Q: What does r2SCAN+rVV10 give for the band of the Si-O stretch of OH bonded to Si (mixed with the motion of the slab's own bonds; 2 modes per cell) at the reacting site after the step O-H* + HfBr4 → O-HfBr3* + HBr on (101) surface of α-cristobalite SiO2 with 4.9 Q³ silanols/nm² (cell area 1.6 nm²) (remark: the product may have lower forms)?
A: The mean length of the stretching bonds is 1.627 Å, the Cartesian force constant between the bond's two atoms (along the bond) is 26.4 eV/Å² and the share of the named motion in the band is 53 %.

Q: What does r2SCAN+rVV10 give for SO2 adsorbed on Ru(0001) precovered with 1 ML H in fcc hollows (0.99 intact molecules per nm²) (remark: a bond of the surface opens)?
A: The shortest bond from adsorbate S to surface Ru is 2.29 Å, the shortest bond from adsorbate O to surface Ru is 2.24 Å and the largest change in S-O bond length on adsorption is 0.071 Å.